Computed values

compound  space group  theory  colour parameter L*  redness (a*)  b* value  colour coordinate C* (CIELAB)
monoclinic TaNi₃  -  DFT (r2SCAN)  80  0.00  -2  2
Ba2Pd3ZnSb4  P-4m2  r2SCAN+rVV10  66  3  -6  7
orthorhombic Sr₃Pd  Cmcm  r2SCAN+rVV10  81  -2  15  15
orthorhombic Fe₂PdPt  Cmmm  DFT (r2SCAN)  82  -1  3  3
orthorhombic NiPt₂Zn₈  Immm  DFT (r2SCAN)  83  1  7  7
monoclinic Zr₆Ir₅Pd  P2/m  DFT (r2SCAN)  74  9  9  13
tetragonal Sc₂MgSiC  P4/mmm  DFT (r2SCAN)  75  -2  -1  2
monoclinic Y₄Pd₂Zn₅  P2/m  DFT (r2SCAN)  81  0.00  7  7
cubic NaAg₂  Fd-3m  DFT (r2SCAN)  92  -2  5  6
La2Sc2CBi2  I4/mmm  r2SCAN+rVV10  67  -2  -3  4
orthorhombic Pd₆CuIn₅  Immm  DFT (r2SCAN)  74  14  12  18
Sr2ZnSn3  Cm  DFT (r2SCAN)  74  -1  0.00  1
orthorhombic LaPtSn₂  Cmcm  DFT (r2SCAN)  75  -2  -1  2
monoclinic V₂W₂Cr  C2/m  DFT (r2SCAN)  81  -1  2  2
rhombohedral CaZr₄Se₈  R-3m  r2SCAN+rVV10  67  -11  14  18
gamma′-Fe4N  Pm-3m  DFT (r2SCAN)  74  3  1  3
hexagonal Ba₂Sr₃Al₅Sn  P-6m2  DFT (r2SCAN)  77  3  -1  3
La3CoIn  R-3c  DFT (r2SCAN)  78  -3  2  4
hexagonal Sr₂Pd₃In₆  P-62m  DFT (r2SCAN)  87  -6  12  13
ZrTaSn  P4/nmm  DFT (r2SCAN)  77  -3  3  4
tetragonal NbW₄Ir₅  P4/mmm  DFT (r2SCAN)  80  0.00  -1  1
cubic La₄Pd₁₂As  Im-3m  DFT (r2SCAN)  72  2  -3  4
monoclinic NbS  Cm  DFT (r2SCAN)  76  1  1  1
tetragonal Rh₂TaIn  I4/mmm  DFT (r2SCAN)  78  -3  -2  3